Computed values

compound; symmetry; system; theory; DOS within ~0.2 eV of E_F [states/eV per atom]; maximum local spin moment [μB]; maximum absolute site-resolved orbital moment m_orb [μB]
tetragonal FePt2Ni; P4/mmm, tetragonal; +1% biaxial strain parallel to (001); r2SCAN+SOC; 0.612; 3.441; 0.074